DFT results

The reaction O-Hf(C5H5)(NMe2)2* + H2S → O-Hf(C5H5)(NMe2)(SH)* + HNMe2 (co-reactant's ligand exchange; following O-H* + HfCp(NMe2)3 → O-Hf(C5H5)(NMe2)2* + HNMe2; the grafted Hf is bonded to one O of the surface) on α-cristobalite SiO2(101) with 4.9 single silanols per nm² (1.63 nm² cell) was studied in HSE06-D3(BJ)//r2SCAN+rVV10 (remark: r2SCAN+rVV10 missed its lab check on barriers; a lower path may exist), where its activation barrier (from the adsorbed state) equals 0.70 eV, its transition-state energy (relative to the separated reactants) equals 0.20 eV and its reverse barrier (from the adsorbed products) equals 0.89 eV.
Within ωB97M-V//r2SCAN+rVV10, the etch step (*Si)3SiH + HF(g) + H2O(g) → (*Si)2SiHF + *SiH + H2O(g) (HF breaking the Si-Si back bond, with H2O as the proton's relay) on Si(111) covered by 1 ML H (one per top Si atom) (1.15 nm² surface cell) (remark: r2SCAN+rVV10 missed its lab check on barriers) is found to have an activation barrier (from the adsorbed state) of 2.35 eV, a transition-state energy (relative to the separated reactants) of 1.72 eV and a reverse barrier (from the adsorbed products) of 2.25 eV.